DFT results

ScPSe<sub>2</sub>S<sub>2</sub> (space group P-1, #2) by r2SCAN+rVV10 → elastic stiffness C45 1.3 GPa, elastic stiffness C46 -0.5 GPa, elastic stiffness C56 1.8 GPa
Na<sub>2</sub>Zn<sub>2</sub>(C<sub>2</sub>O<sub>4</sub>)<sub>3</sub>·2H<sub>2</sub>O (space group P2<sub>1</sub>/c, #14) by r2SCAN+rVV10 → elastic stiffness C46 1.8 GPa
Zr<sub>2</sub>Se<sub>2</sub>S (space group C2/m, #12) by DFT-r2SCAN → elastic stiffness C46 18.7 GPa
Hf<sub>2</sub>TiRh<sub>3</sub> (space group Immm, #71) by DFT-r2SCAN → elastic stiffness C11 280 GPa, elastic stiffness C12 152 GPa, elastic stiffness C13 120 GPa, elastic stiffness C22 290 GPa, elastic stiffness C23 169 GPa, elastic stiffness C33 290 GPa